## alpha-cristobalite SiO2 (101) surface, single silanol coverage 4.9 /nm², reaction O-Co(C5H5)* + H2 → O-CoH* + CpH (co-reactant's ligand exchange; following O-H* + CoCp2 → O-Co(C5H5)* + CpH; the grafted Co is bonded to one O and one OH of the surface), surface cell area 1.63 nm²
transition-state theory on rev-vdW-DF2//r2SCAN+rVV10 results
remark: r2SCAN+rVV10 missed its lab check on barriers; a spin crossing wasn't calculated; its electronic state is in doubt; the products lie above the transition state; the reference surface isn't in its lowest form
base-10 logarithm of the per-site rate (s⁻¹, per free site) of barrier crossing from the gas at 1 Torr and 100 °C: -0.9
base-10 logarithm of the per-site rate (s⁻¹, per free site) of barrier crossing from the gas at 1 Torr and 200 °C: 0.0
base-10 logarithm of the per-site rate (s⁻¹, per free site) of barrier crossing from the gas at 1 Torr and 300 °C: 0.6
base-10 logarithm of the per-site rate (s⁻¹, per free site) of barrier crossing from the gas at 1 Torr and 400 °C: 1.0

## Ge(111) capped by a monolayer of H, one on each topmost Ge, etch step (*Ge)3Ge(OCH3) + HF(g) → (*Ge)2GeF(OCH3) + *GeH (HF breaking the Ge-Ge back bond), surface unit cell of 1.25 nm²
transition-state theory on rev-vdW-DF2//r2SCAN+rVV10 results
remark: r2SCAN+rVV10 missed its lab check on barriers
log10 of the rate per empty site in s⁻¹ for gas-phase reactant at 1 Torr crossing the barrier at 25 °C: -21.4
log10 of the rate per empty site in s⁻¹ for gas-phase reactant at 1 Torr crossing the barrier at 250 °C: -10.9
log10 of the rate per empty site in s⁻¹ for gas-phase reactant at 1 Torr crossing the barrier at 600 °C: -5.2
log10 of the rate constant (s⁻¹) from the adsorbed state at 25 °C: -20.3
log10 of the rate constant (s⁻¹) from the adsorbed state at 250 °C: -6.2
log10 of the rate constant (s⁻¹) from the adsorbed state at 600 °C: 1.4

## β-Si3N4(0001) (NH2: 6.0/nm², NH: 6.0/nm²), reaction N-AlMe(NH2)* + NH3 → N-Al(NH2)2* + CH4 (co-reactant's ligand exchange; following N-H* + AlMe3 → N-AlMe2* + CH4 and then N-AlMe2* + NH3 → N-AlMe(NH2)* + CH4; the grafted Al is bonded to one N and two NH2 of the surface), 1.50 nm² surface cell
transition-state theory on rev-vdW-DF2//r2SCAN+rVV10 results
remark: r2SCAN+rVV10 missed its lab check on barriers
log10 reaction rate (s⁻¹ per free site, from the gas, 1 Torr, 100 °C): -11.9
log10 reaction rate (s⁻¹ per free site, from the gas, 1 Torr, 200 °C): -8.8
log10 reaction rate (s⁻¹ per free site, from the gas, 1 Torr, 300 °C): -6.8
log10 reaction rate (s⁻¹ per free site, from the gas, 1 Torr, 400 °C): -5.3
log10 of the rate constant (s⁻¹) for reaction from the adsorbed state at 100 °C: -7.5
log10 of the rate constant (s⁻¹) for reaction from the adsorbed state at 200 °C: -3.4